DFT results

formula; symmetry; theory; result
Re₃P₄; C2/m, no. 12; DFT (r2SCAN); "Im ε_inter at ħω = 3 eV 13; Im ε_inter at ħω = 5 eV 15"
ScRuAs; P6̄2m, no. 189; DFT (r2SCAN); density of states at the Fermi level 0.31 per eV per atom
ordered Cs₃AuI₁.₅Cl₀.₅; C2/m, no. 12; r²SCAN+rVV10; "energy above the convex hull 71 meV per atom; E_coh per atom 2.82 eV per atom; ρ 4.46 g cm⁻³; heat of formation with spin-orbit effects included -1.300 eV per atom"
BaHo₂CuO₅; Pnma, no. 62; r²SCAN+U; "minimum copper–oxygen bond distance d_min 1.98 Å; minimum holmium–oxygen bond distance d_min 2.26 Å; minimum barium–oxygen bond distance d_min 2.61 Å"